{"formula": "fluorite-type CoSi2", "sg": "Fm-3m", "case": "Ge substituting for Co, 1 in 8", "xc": "PBEsol", "ΔE_sub [eV]": 2.65}
{"formula": "indium(II) selenide (InSe)", "sg": "Pmmn, no. 59", "case": "Sn atom occupying an In lattice site (6-fold site), 1 in 12", "xc": "HSE06", "remark": "doubtful: it includes the strain energy of another functional's geometry", "ΔE_sub [eV]": 0.30}